Calculated properties

DFT (r2SCAN) predicts that monoclinic Mg8SnBi2 (space group No. 12) has an average volume of magnesium atoms by Bader partitioning of 12.8 Å³, an average volume of tin atoms by Bader partitioning of 56.0 Å³ and an average volume of bismuth atoms by Bader partitioning of 53.3 Å³.